DFT results

At the LDA level, a Cd-on-In substitution (site 1 of 2) in yttrium indium oxide Y9In3O2 in P-3m1 (1/6 substitution) (remark: doubtful: it includes the strain energy of another functional's geometry) shows a substitution energy of 0.61 eV.

At the MACE-MPA-0 (machine-learned potential) level, a Cu-on-Au substitution (next to 4 Au and 8 Pd) in intermetallic TiPd4Au3 in C2/m (1/12 substitution) shows a substitution energy of 0.07 eV.

According to AM05, Zr substituting for V in VSi2 in P3212 (1 in 9) (remark: doubtful: it includes the strain energy of another functional's geometry) has a substitution energy of 0.64 eV.

According to PBEsol, a Li-on-Mg substitution in intermetallic Mg2PdBi in P4/mmm (1/16 substitution) has a substitution energy of 0.01 eV.

According to r2SCAN+D3(BJ), a P-on-Se substitution (site 1 of 2) in ε-InSe (1/16 substitution) (remark: doubtful) has a substitution energy of 1.80 eV.

According to PET-OMat-S (machine-learned potential), Bi substituting for Mo (site 3 of 3) in TaMo3Se8 in Pm (1 in 6) (remark: doubtful: it includes the strain energy of another functional's geometry) has a substitution energy of 3.77 eV.

At the HSE06 level, Ta substituting for Zr in Zr2PdAl in P4/mmm (1 in 16) shows a substitution energy of 0.63 eV.

According to MACE-MPA-0 (machine-learned potential), a Cu-on-Pd substitution in intermetallic FePd2Ni7 in P2/m (1/6 substitution) has a substitution energy of -0.07 eV.